LDA gives the (11-20) surface of CGe4Si5 in No. 160 (3.8 Å slab) an E_vac − E_CBM of 4.6 eV.
r²SCAN predicts that the (10-10) surface of In3AlGa2N6 in P31m (10.1 Å film) has an E_vac − E_CBM of 4.4 eV.
SCAN gives a (11-20) film of CdS2Zn (slab thickness of about 8 Å, surface indexed in the ordered cell) an E_vac − E_CBM of 3.8 eV.
PBE+D3 gives the (010) surface of Al3As3Ga2P2 in No. 8 (5.9 Å slab) an E_vac − E_CBM of 5.0 eV.
LDA gives the (100) surface of titanium dioxide-II (6.8 Å slab) an E_vac − E_CBM of 5.6 eV. Experimentally, TiO2 (phase not stated) has an electron affinity of 4.1 eV.
GGA-PBE predicts that the (100) surface of α-cristobalite silica in No. 92 (12.7 Å slab) has an E_vac − E_CBM of 5.0 eV. As measured, SiO2 (amorphous) has an electron affinity of 0.9 eV (298 K).
GGA-PBEsol predicts that the (11-20) surface of MgCd2SeTe2 in P3m1 (8.9 Å film) has an E_vac − E_CBM of 3.8 eV.
LDA gives a sheet of Bi2MnTe4 in No. 166 (2-layer) an E_vac − E_CBM of 4.4 eV.